Computed values

formula & symmetry & system & functional & remark & result \\
\hline
Ba2OBrI & C2/m & - & r2SCAN+D4 & - & hole mass (harmonic mean over directions) 5.852 m_e \\
La2Cr2O3Se2 & I4/mmm & - & PET-OMat-S (machine-learned potential) & not the ground state & lowest optical phonon at the zone centre (negative if imaginary) 55.11 cm⁻¹ \\
Sc2FeCuCo4C2 & I4/mmm & P = 4 GPa & AM05 & - & volume 10.7 Å³/atom \\
V2MoTe6 & C2/m & - & r2SCAN+D3(BJ) & doubtful & density of states within about 0.2 eV of the Fermi level 0.332 states/eV per atom \\
NaCuS & F-43m & - & PBEsol+D3(BJ) & - & volume 16.1 Å³/atom \\
AlNbO4 & Pnc2 & - & r2SCAN & doubtful & electron effective mass 3.25 m_e \\
AlZrSiN & P63mc & lattice fixed to that of AlTiSiN & r2SCAN & - & mean distance to the nearest neighbour 2.175 Å; mean distance from the Zr site to its 3 nearest neighbours 2.386 Å \\
L12 Ni3Pd & - & - & rVV10 & - & lowest optical phonon at the zone centre (negative if imaginary) 157.2 cm⁻¹ \\